Simulation summary

crystal; space group; case; theory; remark; result
gas-phase EI fragmentation pathway SiFBrI + e⁻ → SiBrI + F⁺ + 2e⁻; -; -; ωB97M-V//ωB97X-D3(BJ); not checked against measurements; thermochemical threshold energy at 0 K 21.99 eV
the gas-phase dissociative ionization e⁻ + Zn(EtCp) → Zn + EtCp⁺ + 2 e⁻; -; -; ωB97M-V//ωB97X-D3(BJ); "not checked against measurements; a ground state's spin is unsure"; thermochemical threshold energy at 0 K 8.48 eV
hexagonal lanthana; P-3m1, #164; point defect W_La, μi = μi(pure element) for every species; r²SCAN with HSE06 band edges; not checked against measurements; "formation energy with Fermi level in mid gap 4.08 eV; most stable charge with Fermi level in mid gap 3 e"
gaseous CMe; -; name: methylcarbon; ωB97M-V//ωB97X-D3(BJ); -; "change in the cation's energy on relaxing from the neutral's geometry -0.21 eV; change in the anion's energy on relaxing from the neutral's geometry -0.30 eV"
[Pt(C2O4)(H2O)2](aq); -; "square planar, singlet, ligand bound by 2 carboxyl O; ligand, in any protonation state: oxalate"; ωB97M-V/SMD//B3LYP-D4 with no outer waters; -; "intrinsic atomic orbital charge on Pt 0.92 e; intrinsic atomic orbital charge on the oxalate ligand -1.35 e; mean intrinsic atomic orbital charge per water ligand 0.22 e; intrinsic atomic orbital charge on the most positive H 0.453 e"
reaction GaBr2(g) + e⁻ → GaBr⁻(g) + Br(g); -; -; ωB97M-V//ωB97X-D3(BJ); not checked against measurements; thermochemical threshold energy at 0 K 1.14 eV
nickel (Ni); Fm-3m, #225; solute Ag on the (111) surface, stepped (557) surface, no reconstruction, 12.0 Å wide terraces, close-packed A steps decorated with one Ag adatom every 7.3 Å; PBEsol; -; magnetic moment of Ag 0.0 μB
Ti in place of one Ru atom 2.3 Å below the stepped Ru(10-15) surface; -; -; rev-vdW-DF2; -; "height of Ti above the clean surface's top atoms -2.26 Å; displacement of Ti from the lattice site 0.04 Å; distance from Ti to the nearest Ru 2.49 Å; Bader charge of Ti 1.29 e; largest displacement of a host atom 0.07 Å"
gas-phase reaction GaEt3(NMe3) → GaEt3 + NMe3; -; -; a collision-limit estimate on PBE0-D3(BJ); not checked against measurements; "log10 of an upper bound on the high-pressure rate constant in s⁻¹ (200 °C) 10.1; log10 of an upper bound on the high-pressure rate constant in s⁻¹ (300 °C) 11.5; log10 of an upper bound on the high-pressure rate constant in s⁻¹ (400 °C) 12.5"
HfCl4 on AlN(0001), top Al atoms three-quarters NH2-terminated and one-quarter NH3-terminated; -; intact molecule, surface coverage 1.00 nm^-2; RPA@PBEsol//r²SCAN+rVV10; "not checked against measurements; the slab has an unscreened polarization field"; adsorption energy (negative if bound) -1.42 eV
tetragonal (P42/nmc) HfO2 with Y on 12.5% of the cation sites, Ti on 6.25% of the cation sites and compensating vacancies on 3.12% of the O sites; -; stress-free, one quasi-random Hf26Y4Ti2O62 cell; r²SCAN+rVV10; "not checked against measurements; the tetragonal cell is distorted, and is tetragonal only on average"; "Hill bulk modulus 216 GPa; Hill shear modulus 64 GPa"
gas-phase reaction BiCl3 + HF → BiFCl2 + HCl; -; -; ωB97M(2)//PBE0-D3(BJ); "not checked against measurements; the barrier from the reactants' complex may be much higher"; activation enthalpy at 298 K (one step, from separated reactants) 40.7 kJ/mol